We ran HSE06-D3(BJ)//r2SCAN+rVV10 on the reaction N-H* + WF6 → N-WF5* + HF (first ligand exchange) on α-cristobalite SiO2(101) surface with 4.9 NH2/nm² (1.63 nm² cell) (remark: r2SCAN+rVV10 missed its lab check on barriers; the surface is metastable, as it has a lower form) and found that its barrier height ΔE‡ referenced to the adsorbed reactant state is 0.74 eV, its barrier height measured from the separated reactants is -0.14 eV, its Ea,rev from an intermediate is 0.53 eV and its effective barrier with desorption included (largest climb from any state to a later one along the reaction path) is 0.96 eV.
When the etch step (*Si)2SiCl2 + Cl(g) → (*Si)SiCl3 + *Si• (Cl• breaking the Si-Si back bond; once the site has reacted with 1 Cl2) on Si0.5Ge0.5(100)(2×1) with one Cl per dimer atom (at a site where one Si atom starts bonded to Cl at 2.04, Cl at 2.06, Si at 2.33, Si at 2.34 Å, 1.22 nm² cell) is calculated with r2SCAN+rVV10 (remark: this method missed its lab check on barriers; includes the strain of a crowded layer; no saddle was found; one random arrangement of the alloy; semilocal DFT tends to lower or remove radicals' barriers; the barrier from the intact adsorbed state is unknown; the path was followed in a higher electronic state), the activation barrier relative to the initial state is 0.00 eV.
We ran rev-vdW-DF2//r2SCAN+rVV10 on the etch step (*Ge)3Ge(OH) + H2O(g) + NH3(g) → (*Ge)2Ge(OH)2 + *GeH + NH3(g) (H2O breaking the Ge-Ge back bond, with NH3 as the proton's relay) on Ge(111), with one H on each top Ge atom (1.25 nm² cell) (remark: r2SCAN+rVV10 missed its lab check on barriers) and found that its ΔE‡ relative to the adsorbed reactants is 2.40 eV, its energy of the transition state with respect to the infinitely separated reactants is 1.53 eV and its activation energy of the reverse reaction starting from the adsorbed products is 0.99 eV.